formula  case  functional  Bader charge of Sb [e]  Hirshfeld moment of Sb [μB]  net spin moment [μB]  shortest Sb-F distance [Å]
one Sb atom on free-standing graphene with a six-atom hole (one ring) whose 6 rim atoms each carry one F  where it lands  r2SCAN+rVV10  0.03  2.92  3  3.65